Compound, Case, Functional, Remark, Bader charge on Ti at the site of attack [e], Leaving O Bader charge [e], Bader charge q of the N from the incoming molecule [e], net Bader charge on the transferring H [e]
TiSi2O6 glass, "reaction Ti-O + NH3 → Ti-NH2 + H-O of one molecule with one Ti-O bond, at one 2.18 Å bond picked for a low product, with the attacked Ti bonded to 6 O, and the leaving O to 3 Ti at angles of 92° and 98° to the bond, at the transition state", r2SCAN+rVV10, a learned potential made the glass; other bonds change too, 2.31, -1.16, -1.38, 0.54